Calculated properties

USbN [P4/nmm] | r²SCAN+rVV10 (remark: the magnetic order is undecided) | magnetization M: 0.0 Bohr magnetons per atom
B4O5S [Cc] | GGA-PBE | magnetization M: 0.0 Bohr magnetons per atom
ScFeAs [Pnma] | r²SCAN | magnetization M: 0.7 Bohr magnetons per atom
NaMgBO3 [C2/c, monoclinic] | r²SCAN | magnetization M: 0.0 Bohr magnetons per atom
Ca-Ni compound Ca13Ni6 [Im-3, cubic] | r²SCAN | magnetization M: 0.1 Bohr magnetons per atom
ordered Cs0.75Li0.25Pb [Cmcm, orthorhombic] | r²SCAN | magnetization M: 0.0 Bohr magnetons per atom
Li4NbS2Cl3 [R-3m, rhombohedral] | r²SCAN+rVV10 | magnetization M: 0.0 Bohr magnetons per atom
NaCu(CN)2 [C2/m] | r²SCAN | magnetization M: 0.0 Bohr magnetons per atom